PBEsol gives VNbC2 (P-6m2) a formation enthalpy of -0.34 eV/atom.

r2SCAN+D3(BJ)-ATM gives ordered Ge0.5Si0.5O2 (P-42_1m) a formation enthalpy of -2.37 eV/atom.

rev-vdW-DF2 predicts that Cd4SSe3 (Pmm2) has a formation enthalpy of -0.41 eV/atom.

r2SCAN+rVV10 gives BiSbS3 (Pnma) (remark: doubtful: it includes the strain energy of another functional's geometry) a formation enthalpy of -0.44 eV/atom.

PBE predicts that the dysprosium nickel gallium sulfide Dy3NiGaS7 (P6_3) has a formation enthalpy of -1.76 eV/atom.

SCAN predicts that the hafnium niobium titanium silicide HfNbTi2Si4 (Pmmm) (remark: doubtful: it includes the strain energy of another functional's geometry) has a formation enthalpy of -0.45 eV/atom.

MACE-MPA-0 (machine-learned potential) predicts that Ag2TaAsO6 (R-3) has a formation enthalpy of -1.46 eV/atom.

vdW-DF-cx predicts that L12 MnPt3 (remark: doubtful: it includes the strain energy of another functional's geometry) has a formation enthalpy of -0.30 eV/atom.

LAK predicts that BiPSe4 (Cmcm) has a formation enthalpy of -0.11 eV/atom.

LDA predicts that willemite-II N4Si3 (remark: doubtful: it includes the strain energy of another functional's geometry) has a formation enthalpy of -1.42 eV/atom. In experiments on N4Si3 (β, P63), the formation enthalpy is -852 kJ/mol.

PBE predicts that the hafnium niobium oxide Hf3NbO8 (Cmmm) has a formation enthalpy of -3.10 eV/atom.

LDA predicts that ReSeTe3W (P3m1) (remark: doubtful: it includes the strain energy of another functional's geometry) has a formation enthalpy of 0.08 eV/atom.